DFT results

Calculations on Cl on O's site next to Sc on Zr's site in monoclinic ZrO2 (P21/c) (charge +1, spin 1/2, on the O site with 3 Zr at a mean 2.09 Å, about C1 symmetry, nucleus: Zr with 7 O at 2.06 to 2.26 Å, 2.26 Å from the atom with the most spin) with HSE06 (remark: this charge is never the stable one; the isotropic part is numerically unsure by about 3 MHz; the isotropic part lacks core polarization) yield a ⁹¹Zr hyperfine interaction tensor eigenvalue closest to zero of 6.76 MHz, a ⁹¹Zr principal hyperfine coupling constant of intermediate magnitude of 6.94 MHz and a zirconium-91 principal hyperfine coupling (largest in magnitude) of 7.99 MHz.